Compound; Symmetry; Theory; Total magnetic moment per atom [μB per atom]
Ge2S3F2; P21/c; DFT-r2SCAN; 0.0
Sc2PdBaO6; Pnma; DFT-r2SCAN; 0.0
NbOF; R-3; DFT-r2SCAN; 0.0
LiAt; Fm-3m; DFT-r2SCAN; 0.0